Computed values

PBEsol gives Al4P3N [P-43m] a volume per atom of 17.4 A^3/atom.